tetragonal PtS, uniaxial strain ∥ [100]: -0.5% by r²SCAN → energy relative to the unstrained cell 0.241 meV/atom, uniaxial stress, positive in tension -0.826 GPa